DFT results

HfZrTi$_2$Se$_8$, isolated sheet, +1% uniaxial strain in its plane, at right angles to a shortest lattice vector, other dimensions held by PET-OMAD-S (machine-learned potential) => strain energy 0.751 meV per atom, in-plane uniaxial stress (+ tensile, − compressive) 0.611 N/m